tetragonal La2Rh3AuGa4 (No. 115), neutral vacant Rh site (Vac_Rh) (4-fold site), supercell of 30 atoms by PBEsol => N(E) within ~0.4 eV of EF 0.692 states/eV per atom
rhombohedral Ga4AlP5 (No. 160), (11-20)-oriented surface, 3.8 Å thick by AM05 => calculated bandgap energy 1.99 eV
monoclinic GeS2 (No. 14) by r²SCAN+D3(BJ) => mass density 3.121 g/cc, average nearest-neighbour interatomic distance 2.221 Å, lattice constant a 6.124 Å, b-axis lattice constant 8.130 Å, length of lattice vector c 5.978 Å, conventional unit cell angle β 102.0 ° [lab value: GeS2 (phase not stated): density = 3.01 g/cm³]
VRh (P4/mmm), (101) surface, 10.8 Å film by HSE06 => calculated bandgap energy 0.00 eV
trigonal Co2AlSi2 (No. 164), Li at the Al position (Li_Al), dopant: Li, 16.7% by r2SCAN => N(E) within ~0.4 eV of EF 0.404 states/eV per atom
cubic LaAgZn2 (No. 225), (110)-oriented surface, 4.8 Å thick by HISS (remark: doubtful: it includes the strain energy of another functional's geometry) => surface energy 0.83 J/m²
rhombohedral Mg2Cd3Se3Te2 (No. 160), (11-20)-oriented surface, 4.4 Å thick by HSE06 => calculated min. direct gap 3.106 eV
monoclinic Sn2Nb2O7 (No. 12), Ga at the Sn position (Ga_Sn), dopant: Ga, 25% by LDA => calculated E_gap (HOMO-LUMO) 0.022 eV
trigonal Ta2VO6 (No. 162), neutral vacant O site (Va_O), supercell of 27 atoms by r2SCAN => calculated largest spacing between adjacent energy levels near the Fermi level 0.561 eV, calculated E_gap (HOMO-LUMO) 0.561 eV
tetragonal Sr8Ca (No. 139), (110)-oriented surface, 17.6 Å thick by HSE06 (remark: doubtful: it includes the strain energy of another functional's geometry) => surface energy 0.35 J/m²
Nb2IrPdSi2 (Pmc21), As substituting for Si (site 1 of 2), 1 in 8 by LDA => N(E) within ~0.4 eV of EF 0.543 states/eV per atom
rhombohedral Ge3Si (No. 160), neutral vacant Ge site (Vac_Ge) (site 3 of 6), Ge-rich limit, 72-atom supercell by MACE-MPA-0 (machine-learned potential) => energy of formation 2.18 eV
BiAlO3 (Pcca) by SOGGA => calculated min. direct gap 2.295 eV
trigonal Ta2Nb2Cr3 (No. 156) by r2SCAN => mass density 10.85 g/cc, average nearest-neighbour interatomic distance 2.588 Å, lattice constant a 4.878 Å, length of lattice vector c 5.225 Å, Ta–neighbour distance averaged over the 14 closest atoms 2.934 Å, Nb–neighbour distance averaged over the 14 closest atoms 2.937 Å
hexagonal Co6BGe2 (No. 189), neutral B-on-Ge antisite defect (B_Ge), 27 atoms per supercell, pure elements as reference by MACE-MPA-0 (machine-learned potential) => energy of formation 0.32 eV
tetragonal HfS2 (No. 141), P at the S position (P_S), site fraction 1/16 by r2SCAN (remark: doubtful: it includes the strain energy of another functional's geometry) => ΔE_sub 3.05 eV
orthorhombic TaWS4 (No. 51) by HSE06+D3(BJ) => calculated bandgap energy 0.00 eV
cubic TiTaW2 (No. 216), (110)-oriented surface, 9.0 Å thick by AM05 => workfunction 4.22 eV
L21 ErAg2In by PBEsol (remark: doubtful) => mean Fermi velocity ⟨vF⟩ 1.552 10⁵ m/s
monoclinic ZrTe2 (No. 12), (010)-oriented surface, 7.7 Å thick by r²SCAN+SOC => N(E) within ~0.2 eV of EF 0.547 states/eV per atom
triclinic InSe3 (No. 1) by r²SCAN+D3(BJ)-ATM => conduction-band effective mass 0.31 m_e
Ca2Hf3O8 (C2/m) by MACE-MPA-0 (machine-learned potential) => cell volume per atom 14.4 Å³ per atom
rhombohedral Cd7HgS7Se (No. 160), neutral vacant S site (Vac_S) (site 3 of 7), 48 atoms per supercell, pure elements as reference by PBEsol => energy of formation 2.68 eV
LaNi4In6 (I-42m) by r²SCAN+rVV10 => N(E) within ~0.4 eV of EF 0.407 states/eV per atom